Computed values

| Compound | System | Method | Remark | Result |
|---|---|---|---|---|
| initially clean Si(100)-p(2×2) buckled-dimer surface with F at a coverage of 13.5 × 10¹⁴ cm⁻² | one impact of a neutral 25 eV Ar atom, incident along the normal, aimed at a point 0.1 Å from the middle of the widest gap between the top atoms, on a line that passes 1.44 Å from F 0.5 Å below the top and 0.89 Å from Si 3.5 Å below the top, slab at 0 K, at the moment of the greatest force on the projectile | r2SCAN molecular dynamics | one trajectory, not a mean | force on the projectile 18.6 eV/Å; distance from the projectile to the nearest Si atom 1.70 Å; depth of the projectile (below the host's highest atom, negative above it) 2.03 Å; kinetic energy of the projectile 4.86 eV |
| uncovered Pt(111) substrate | one impact of a neutral 4 eV Xe atom, incident angle 45° (0° = normal), undeflected path 1.63 Å from one Pt and 1.95 Å from a second, both in the topmost layer, sample at 0 K, frame with the highest force on the projectile | r2SCAN molecular dynamics | one trajectory, not a mean | force on the projectile 4.8 eV/Å; distance from the projectile to the nearest Pt atom 2.45 Å; depth of the projectile (below the host's highest atom, negative above it) -1.96 Å; kinetic energy of the projectile 2.05 eV |